Calculated properties

Ga4ZnPd3Sr2 (P-4m2, #115) was studied in r²SCAN, where its lowest optical phonon at the zone centre (negative if imaginary) equals 36.03 cm⁻¹.
Ag2ZnSiS4 (Pc) was studied in HSE06, where its mean electron mass equals 0.23 electron masses.
ZnCs2Si (Cmcm, #63) (-2% (001) biaxial strain) was studied in PBEsol, where its hole mass (harmonic mean over directions) equals 0.411 m_e, its energy relative to the unstrained cell equals 2.630 meV/atom and its mean in-plane stress, positive in tension equals -0.612 GPa.
Within rev-vdW-DF2, TiMoSe2Te2 (P3m1, #156) (at 1.5 GPa) is found to have a density of states within about 0.2 eV of the Fermi level of 0.437 states/eV per atom.
Within PBEsol, Ga6Cd4O12S (I-43m, #217) is found to have an energy of formation of -1.62 eV per atom.
Within BEEF-vdW, Pd2UGe2 (I4/mmm, #139) (remark: not the ground state) is found to have a volume of 18.9 Å³ per atom.
FeCuBr2I2 (P1, #1) (+1% (001) biaxial strain) was studied in r²SCAN+rVV10, where its net moment equals 0.00 μB per atom.
D022 TaAl3 (I4/mmm) was studied in r²SCAN, where its density of states within about 0.2 eV of the Fermi level equals 0.150 states/eV per atom and its mean Fermi velocity equals 3.329 10⁵ m/s.
AuCu3AgDy (R3m, #160) was studied in r²SCAN, where its net moment equals 0.83 μB per atom.
Within r²SCAN+SOC, BiCoTi6 (Pm-3, #200) (at 6 GPa) (remark: doubtful: the average over energy may be far from the value at the Fermi level itself, and can even change the other way) is found to have a density of states within about 0.2 eV of the Fermi level of 0.973 states/eV per atom.
NbRh7 (Fm-3m) was studied in AM05, where its volume equals 13.8 Å³ per atom.
Within HSE06, KCO2H (Cmcm) is found to have a calculated smallest direct gap of 6.197 eV and a median energy of the optical transitions of 14.73 eV.